Calculated properties

WTa2ZrC4 (C2/m) was studied in DFT-r2SCAN, where its mean distance from the Ta site to its 6 nearest neighbours equals 2.228 Å.